gaseous CoI(CO), name: carbonyliodocobalt | ωB97M-V//ωB97X-D3(BJ) (remark: not checked against measurements; the double hybrid and the other functionals disagree) | vertical ionization energy: 8.56 eV
gaseous MgH(tBu), name: (tert-butyl)hydridomagnesium | r²SCAN-D4//ωB97X-D3(BJ) (remark: not checked against measurements) | vertical ionization energy: 7.59 eV | adiabatic ionization energy: 6.93 eV | adiabatic electron affinity: 0.44 eV | anion vertical detachment energy: 0.86 eV
gaseous SeO3, name: selenium trioxide | CCSD(T)//ωB97X-D3(BJ) | vertical ionization energy: 12.93 eV | adiabatic electron affinity: 3.19 eV
gaseous WCpH2, name: (cyclopentadienyl)dihydridotungsten | r²SCAN-D4//ωB97X-D3(BJ) (remark: not checked against measurements; a ground state's spin is unsure) | vertical ionization energy: 7.40 eV | adiabatic ionization energy: 6.73 eV | vertical electron affinity: 0.83 eV | adiabatic electron affinity: 0.85 eV
gaseous ZnH, name: zinc monohydride | B2GP-PLYP-D3(BJ)//ωB97X-D3(BJ) (remark: not checked against measurements) | vertical ionization energy: 7.91 eV | adiabatic ionization energy: 7.87 eV | vertical electron affinity: 0.63 eV | adiabatic electron affinity: 0.72 eV | anion vertical detachment energy: 0.83 eV
gaseous SiHClBrI, name: bromochloroiodosilane | CCSD(T)//ωB97X-D3(BJ) | vertical ionization energy: 10.05 eV | adiabatic ionization energy: 9.79 eV
gaseous TaHF, name: fluorohydridotantalum | CCSD(T)//ωB97X-D3(BJ) (remark: not checked against measurements; a ground state's spin is unsure) | vertical ionization energy: 7.85 eV | adiabatic ionization energy: 7.56 eV | vertical electron affinity: 1.13 eV | adiabatic electron affinity: 1.21 eV
gaseous PdMe2, name: dimethylpalladium | B2GP-PLYP-D3(BJ)//ωB97X-D3(BJ) (remark: not checked against measurements) | vertical ionization energy: 8.35 eV | adiabatic ionization energy: 8.24 eV | adiabatic electron affinity: 0.54 eV | anion vertical detachment energy: 2.53 eV
gaseous ZnMe2(PH3), name: dimethyl(phosphine)zinc | ωB97M-V//ωB97X-D3(BJ) (remark: not checked against measurements) | vertical ionization energy: 9.05 eV | adiabatic ionization energy: 8.04 eV
gaseous RuI2(CO)3, name: tricarbonyldiiodoruthenium | PBE0-D3(BJ)//ωB97X-D3(BJ) (remark: not checked against measurements; includes a large, rough spin-orbit shift) | vertical ionization energy: 8.30 eV
gaseous SiMe(NH2)2, name: diamido(methyl)silicon | ωB97M-V//ωB97X-D3(BJ) (remark: not checked against measurements) | vertical ionization energy: 6.68 eV | adiabatic ionization energy: 5.28 eV | vertical electron affinity: 0.15 eV | adiabatic electron affinity: 0.83 eV | anion vertical detachment energy: 1.68 eV
gaseous GaI3, name: gallium triiodide | CCSD(T)//ωB97X-D3(BJ) | vertical ionization energy: 9.55 eV
gaseous BHMeCl, name: chloro(methyl)borane | B2GP-PLYP-D3(BJ)//ωB97X-D3(BJ) | vertical ionization energy: 11.09 eV | adiabatic ionization energy: 10.66 eV
gaseous MePO3H2, name: methylphosphonic acid | CCSD(T)//ωB97X-D3(BJ) | vertical ionization energy: 11.17 eV
gaseous GeClI, name: chloroiodogermylene | r²SCAN-D4//ωB97X-D3(BJ) (remark: this method's mean absolute error is over its lab check's limit) | vertical ionization energy: 9.40 eV
gaseous B(OEt), name: ethoxoboron | PBE0-D3(BJ)//ωB97X-D3(BJ) (remark: not checked against measurements) | vertical ionization energy: 8.88 eV | adiabatic ionization energy: 8.60 eV | adiabatic electron affinity (the anion is in loosely held pieces): 0.84 eV | anion vertical detachment energy (the anion is in loosely held pieces): 2.62 eV